DFT results

| compound | symmetry | theory | ε″ (interband, 3 eV) | ε″ (interband, 5 eV) |
|---|---|---|---|---|
| rhombohedral ordered BaPd3Sb0.5P0.5 | R-3m, No. 166 | DFT (r2SCAN) | 8.6 | 4.8 |